When CaYIr₄ (space group F4̄3m) is calculated with r²SCAN, the absorption of a small sphere in water (400 to 700 nm) is 12 μm²/μm³ and the absorption of a small sphere in water (700 to 1350 nm) is 2.5 μm²/μm³.
We ran r²SCAN on SrYS₂ (space group R3̄m) and found that its absorption of a small sphere in water (400 to 700 nm) is 18 μm²/μm³ and its absorption of a small sphere in water (700 to 1350 nm) is 35 μm²/μm³.
We ran r²SCAN on TiMnSi (space group P-62m) and found that its absorption of a small sphere in water (400 to 700 nm) is 14 μm²/μm³ and its absorption of a small sphere in water (700 to 1350 nm) is 4.4 μm²/μm³.
When Ca₂PdAs₂ (space group C2/m) is calculated with r²SCAN, the absorption of a small sphere in water (400 to 700 nm) is 12 μm²/μm³ and the absorption of a small sphere in water (700 to 1350 nm) is 3.5 μm²/μm³.
We ran r²SCAN on MgHf₃Mn₂ (space group P4/mmm) and found that its absorption of a small sphere in water (400 to 700 nm) is 9.9 μm²/μm³ and its absorption of a small sphere in water (700 to 1350 nm) is 4.0 μm²/μm³.
When TbAgSn (space group P6₃mc) is calculated with r²SCAN, the absorption of a small sphere in water (400 to 700 nm) is 13 μm²/μm³ and the absorption of a small sphere in water (700 to 1350 nm) is 2.7 μm²/μm³.
When Ca3Pt4Ga7 (space group C2/m) is calculated with r²SCAN, the absorption of a small sphere in water (400 to 700 nm) is 20 μm²/μm³ and the absorption of a small sphere in water (700 to 1350 nm) is 4.0 μm²/μm³.
We ran r²SCAN on Sr2CuAu4Al3 (space group P-4m2) and found that its absorption of a small sphere in water (400 to 700 nm) is 26 μm²/μm³ and its absorption of a small sphere in water (700 to 1350 nm) is 3.9 μm²/μm³.